LDA gives a (100)-oriented surface of magnesium carbide MgC2 in P4_2/mnm, No. 136 (t_film = 15.7 Å) an ionization energy of 6.26 eV.
HSE03 predicts that the B4P2AsSb (010) surface in Cm, No. 8 (t_film = 5.0 Å) has an ionization energy of 5.63 eV.
HSE06+D3 gives a freestanding sheet of ZnS2C2O6F6 in R-3, No. 148 (2-layer stack) an ionization energy of 9.16 eV.
PBEsol gives a (11-20)-oriented surface of cesium lanthanum telluride CsLaTe2 in R-3m, No. 166 (t_film = 7.0 Å) an ionization energy of 3.93 eV.
PBEsol predicts that selenium on the iodine site in a sheet of ZrS2I2 (1 in every 12 substituted) has an ionization energy of 5.86 eV.
r2SCAN+D3(BJ) predicts that a sheet of TiS3 in Cmcm (2 layers) has an ionization energy of 5.53 eV.
mTASK gives a (11-20)-oriented surface of lead selenide PbSe in P6_3/mmc, No. 194 (t_film = 6.3 Å) an ionization energy of 4.00 eV.
AM05 gives a (11-20)-oriented surface of calcium gold antimonide CaAuSb in P6_3mc, No. 186 (t_film = 4.6 Å) an ionization energy of 3.62 eV.
LDA predicts that the La2NSeF (110) surface in C2/m, No. 12 (t_film = 15.1 Å) has an ionization energy of 4.54 eV.
N12-SX predicts that a freestanding sheet of SnAt2 in P6_3mc, No. 186 (2-layer stack) has an ionization energy of 5.48 eV.
HSE06 gives a (010)-oriented surface of potassium thallium copper chloride KTlCu2Cl4 in I222, No. 23 (t_film = 11.0 Å) an ionization energy of 6.81 eV.
PBEsol predicts that a freestanding sheet of PtHf2Se3Te3 (remark: doubtful) has an ionization energy of 4.70 eV.
rVV10 gives a freestanding sheet of SnFBr in P2_1/m, No. 11 (1L) (remark: doubtful: the cells may differ in a second way, such as a distortion that only some of them made, so their differences needn't come from the stated change) an ionization energy of 5.73 eV.
HISS gives the (010) surface of Ga3Al2N2P3 in Cm (3.6 Å film) an ionization energy of 6.65 eV.
HSE06 gives the (001) surface of AlVO4 in C2/m (6.0 Å film) an ionization energy of 8.16 eV.
LDA predicts that a (100)-oriented surface of silver copper indium telluride AgCuIn2Te4 in I-42m, No. 121 (t_film = 15.8 Å) has an ionization energy of 5.05 eV.